Simulation summary

PBE predicts that Cd6Te5Se [P31m] (+2.4% biaxial strain in the (0001) plane) has a V/N of 36.2 Å³/atom.